First-principles data

When the reaction Hf(MeCp)2Me2 → Hf(MeCp)2Me* + Me* (Hf(MeCp)2Me2 = dimethylbis(methylcyclopentadienyl)hafnium) on bare C54-TiSi2(001) (1.57 nm² cell, gas at 10 Pa) is calculated with transition-state theory on rev-vdW-DF2//r²SCAN+rVV10 (remark: this method missed its lab check on sticking probabilities; its electronic state is in doubt; other bonds change too; the saddle may be that of another motion; the slab has a lower form), the log10(k_−1/s⁻¹) for the reverse step at 250 °C is 4.4. When the reaction RuO4 → RuO3(Cl)* + O* (insertion of its Ru=O into the surface's bond to Cl, with what it took from the surface in brackets, in which further bonds part too) on Cu(100)-c(2×2)-Cl (fourfold hollow sites) (cell footprint 1.01 nm², gas pressure set to 10 Pa) is calculated with transition-state theory on optB88-vdW//r²SCAN+rVV10 (remark: r2SCAN+rVV10 missed its lab check on sticking probabilities; a higher saddle may lie on the way; other bonds change too; the saddle may be that of another motion), the log10(k_−1/s⁻¹) for the reverse step at 250 °C is 1.2. We ran transition-state theory on optB88-vdW//r²SCAN+rVV10 on the reaction O-H* + HfCp(NMe2)3 → O-Hf(C5H5)(NMe2)2* + HNMe2 (HfCp(NMe2)3 = (cyclopentadienyl)tris(dimethylamido)hafnium) on hydroxylated hexagonal La₂O₃(0001) (10.0 OH/nm²) (cell footprint 1.20 nm², gas pressure set to 10 Pa) (remark: r2SCAN+rVV10 missed its lab check on sticking probabilities; the slab has a lower form; the surface has many forms, and lower ones may exist) and found that its log10(k_−1/s⁻¹) for the reverse step at 250 °C is 4.6 and its log10 of the reactive uptake coefficient at 250 °C is -0.1. When the reaction MoCl5 → MoCl5* (between the inhibitors) at a full inhibitor layer of 1-octanethiol (bound by OctSH → C8H17S* + ½ H2; 6.1 per nm²), less one molecule per cell, on clean W(110) surface (cell footprint 1.48 nm², gas pressure set to 10 Pa) is calculated with transition-state theory on rev-vdW-DF2//r²SCAN+rVV10 (remark: not checked against measurements; from a constrained structure, not a true saddle; the inhibitors move aside, over an unknown barrier; the top may be a constrained point on the way into the layer; with estimated vibrations), the log10(k_−1/s⁻¹) for the reverse step at 400 °C is -12.5 and the log10 of the reactive uptake coefficient at 400 °C is -4.8. When the reaction O-H* + HfCp(NMe2)3 → O-Hf(C5H5)(NMe2)2* + HNMe2 (HfCp(NMe2)3 = (cyclopentadienyl)tris(dimethylamido)hafnium) at a full inhibitor layer of 1,3-dimethylimidazol-2-ylidene (bound by IMe + H* → C5H9N2*; 0.8 per nm²) on amorphous HfO2 with 6.7 OH per nm² (1.19 nm² cell, gas at 10 Pa) is calculated with transition-state theory on HSE06-D3(BJ)//r²SCAN+rVV10 (remark: not checked against measurements; from a constrained structure, not a true saddle; one patch of a glass that a learned potential made; the rate leaves out the wait in a deeper state, so may be far too fast; the top may be a constrained point on the way into the layer; with estimated vibrations), the log10(k_−1/s⁻¹) for the reverse step at 250 °C is 0.6 and the log10 of the reactive uptake coefficient at 250 °C is -1.3. When the reaction Ir(MeCp)(chd) → C12H14Ir* + H* (by C-H scission; Ir(MeCp)(chd) = (1,3-cyclohexadiene)(methylcyclopentadienyl)iridium) on bare Ru(0001) (1.01 nm² cell, gas at 10 Pa) is calculated with transition-state theory on optB88-vdW//r²SCAN+rVV10 (remark: r2SCAN+rVV10 missed its lab check on sticking probabilities; a higher saddle may lie on the way; crowded by its periodic images; with estimated vibrations), the log10(k_−1/s⁻¹) for the reverse step at 250 °C is 1.4 and the log10 of the reactive uptake coefficient at 250 °C is 0.0. We ran transition-state theory on r²SCAN+rVV10 on the reaction [C4H9S]* + GaMe3 → Me* + [C4H9S]GaMe2 (GaMe3 = trimethylgallium) at a full inhibitor layer of butanethiol (bound by BuSH → C4H9S* + ½ H2; 5.6 per nm²), less one molecule per cell, on clean TiN(100) surface (cell footprint 1.78 nm², gas pressure set to 10 Pa) (remark: not checked against measurements; from a constrained structure, not a true saddle; in the adsorbed product the ligand only bridges to the surface; the products lie above the transition state; the reference layer relaxed to a lower form; the top may be a constrained point on the way into the layer; with estimated vibrations) and found that its log10(k_−1/s⁻¹) for the reverse step at 250 °C is 8.9. When the reaction Hf(NMe2)4 → C8H23HfN4* + H* (by C-H scission; Hf(NMe2)4 = tetrakis(dimethylamido)hafnium) at a full inhibitor layer of butanethiol (bound by BuSH → C4H9S* + H*; 3.6 per nm²), less one molecule per cell, on bare CoSi₂(111) slab with a Si-Co-Si top trilayer (cell footprint 1.10 nm², gas pressure set to 10 Pa) is calculated with transition-state theory on optB88-vdW//r²SCAN+rVV10 (remark: not checked against measurements; other bonds change too; with estimated vibrations), the log10(k_−1/s⁻¹) for the reverse step at 250 °C is 6.7. We ran transition-state theory on rev-vdW-DF2//r²SCAN+rVV10 on the reaction O-H* + Ru(EtCp)2 → O-Ru(EtCp)* + EtCpH (Ru(EtCp)2 = bis(ethylcyclopentadienyl)ruthenium) at a full inhibitor layer of butanethiol (bound by BuSH + OH* → C4H9S* + H2O; 4.1 per nm²), less one molecule per cell, on amorphous MoO3 with 4.1 OH per nm² (a model of molybdenum's native oxide) (1.46 nm² cell, gas at 10 Pa) (remark: not checked against measurements; a spectator ligand has slipped on or left its metal; from a constrained structure, not a true saddle; its electronic state is in doubt; one patch of a glass that a learned potential made; other bonds change too; with estimated vibrations) and found that its log10(k_−1/s⁻¹) for the reverse step at 250 °C is 9.0. We ran transition-state theory on rev-vdW-DF2//r²SCAN+rVV10 on the reaction Ru(tmm)(CO)3 → C7H5O3Ru* + H* (by C-H scission, and then H2O leaves to the gas; Ru(tmm)(CO)3 = tricarbonyl(trimethylenemethane)ruthenium) at a full inhibitor layer of ethanol (bound by EtOH + OH* → C2H5O* + H2O; 5.7 per nm²), less one molecule per cell, on (0001) surface of wurtzite CoO bearing 5.7 bridging OH groups per square nanometre, representing cobalt native oxide (cell footprint 1.40 nm², gas pressure set to 10 Pa) (remark: not checked against measurements; from a constrained structure, not a true saddle; other bonds change too; the inhibitors move aside, over an unknown barrier; this method nearly closes the oxide's gap; with estimated vibrations) and found that its log10(k_−1/s⁻¹) for the reverse step at 250 °C is 6.3. We ran transition-state theory on optB88-vdW//r²SCAN+rVV10 on the reaction C3H4F3S* → C3H4F3* + S* at a full inhibitor layer of CF3C2H4SH (bound by CF3C2H4SH → C3H4SF3* + ½ H2; 5.9 per nm²) on clean Mo(110) surface (simulation cell cross-section 1.54 nm²) (remark: r2SCAN+rVV10 missed its lab check on layers' densities and losses; the products may lie far above their lowest places; the top and products are at different molecules of the layer; with estimated vibrations) and found that its log10(k_−1/s⁻¹) for the reverse step at 250 °C is 5.9. We ran transition-state theory on r²SCAN+rVV10 on the reaction Ru(EtCp)2 → C14H17Ru* + H* (by C-H scission; Ru(EtCp)2 = bis(ethylcyclopentadienyl)ruthenium) at a full inhibitor layer of (dimethylamino)trimethylsilane (bound by SiMe3(NMe2) → SiC4H12N* + CH3*; 1.1 per nm²) on clean tungsten-terminated WC(0001) (cell footprint 0.88 nm², gas pressure set to 10 Pa) (remark: not checked against measurements; an unconfirmed saddle; with estimated vibrations) and found that its log10(k_−1/s⁻¹) for the reverse step at 250 °C is 3.4 and its log10 of the reactive uptake coefficient at 250 °C is -1.3.